| Compound | Space group | System | Theory | Remark | Result |
|---|---|---|---|---|---|
| rhombohedral Ga2Al2BP5 | R3m, no. 160 | -4.5% uniaxial strain along [11-20] | PET-OMat-S+D3(BJ) (machine-learned potential) | - | energy relative to the unstrained cell 17.06 meV/atom; uniaxial stress, positive in tension -6.672 GPa |
| monoclinic ScGaO3 | Cm, no. 8 | -2.4% biaxial strain in the (010) plane | r²SCAN+D3(BJ) | - | energy relative to the unstrained cell 14.21 meV/atom; mean in-plane stress, positive in tension -8.650 GPa |
| trigonal ordered GaTe0.25Se0.25S0.5 | P3m1, no. 156 | -3.6% biaxial strain in the (0001) plane, other dimensions held | PBE+D3(BJ) | doubtful | energy relative to the unstrained cell 26.45 meV/atom |
| orthorhombic ordered In0.75Ga0.25P0.25Sb0.75 | Pmm2, no. 25 | +0.75% biaxial strain in the (001) plane | PBEsol+D3 | - | energy relative to the unstrained cell 0.766 meV/atom; mean in-plane stress, positive in tension 0.521 GPa |
| hexagonal PbTe | P63/mmc, no. 194 | -4.5% biaxial strain in the (0001) plane, other dimensions held | GFN1-xTB (tight binding) | - | energy relative to the unstrained cell 76.42 meV/atom; mean in-plane stress, positive in tension -9.813 GPa |
| monoclinic Co2PtNi | C2/m, no. 12 | +3.6% biaxial strain in the (001) plane, other dimensions held | PBEsol | doubtful | energy relative to the unstrained cell 47.04 meV/atom |
| tetragonal CaMgTa2N4 | I-4m2, no. 119 | -0.75% biaxial strain in the (001) plane | PET-OMat-S (machine-learned potential) | - | energy relative to the unstrained cell 2.211 meV/atom; mean in-plane stress, positive in tension -4.325 GPa |
| tetragonal ordered Mg0.5Cd0.5SnP2 | I-4, no. 82 | +3% biaxial strain in the (001) plane | PET-OMat-S (machine-learned potential) | - | energy relative to the unstrained cell 10.02 meV/atom; mean in-plane stress, positive in tension 1.999 GPa |